At the r2SCAN+rVV10 level, the (010) facet of orthorhombic Fe2 Hf1 O6 Pb1 (space group Pmn2_1) (d_slab = 11.1 Å) (remark: not the ground state) shows a valence band maximum below the vacuum level of 5.42 eV.

According to DFT (PBEsol), a film, in (101) orientation, of La3 N6 Ti2 (~8 Å thick, indexed on the ordered crystal's axes, outermost Ti replaced by Zr) has a work function φ of 3.89 eV.